| Crystal | Symmetry | Method | Electron effective mass [m_e] |
|---|---|---|---|
| SrTa2S6 | C2/m | r2SCAN+rVV10 | 1.00 |
| La3AlCrSe7 | P1 | r2SCAN+rVV10 | 4.10 |
| C6H5Cl2NO | P2_1/c | r2SCAN+rVV10 | 2.50 |
| Cu2In2O5 | P2/c | r²SCAN | 0.33 |